ZnRh2Sr (No. 166), (11-20) face, 10.9 Å thin film by GAM → E_vac − E_F 3.66 eV
AlInCu2Se4 (No. 121), (100) face, 14.2 Å thin film by DFT-r2SCAN → ionization potential (IP) 4.76 eV
SnNiPdTi (No. 216), (110) face, 4.4 Å thin film by DFT-HSE06 → calculated band gap E_g 0.00 eV
Ga5Al2As2Sb5 (P1), neutral Ga vacancy (site 2 of 5), 28-atom cell by DFT-HSE06 → calculated largest energy gap near the Fermi level 0.686 eV, calculated HOMO-LUMO gap 0.000 eV
CaLi2Ge (No. 225), (110) face, 6.9 Å thin film by r²SCAN+D3(BJ)-ATM → D(E) averaged from about 0.2 eV below to about 0.2 eV above E_F 0.163 states/eV per atom
Pb2CaBr6 (No. 12) by rVV10 → E_f -1.57 eV/atom
RhAg2Cl6 (No. 148), freestanding sheet, 2L by r²SCAN+D3(BJ)-ATM+SOC → cleavage energy 0.21 J/m²
ordered Sn0.5Ge0.25Si0.25 (No. 40), neutral point defect Ge(i), supercell of 32 atoms by DFT-r2SCAN → greatest distance moved by any host atom 2.112 angstrom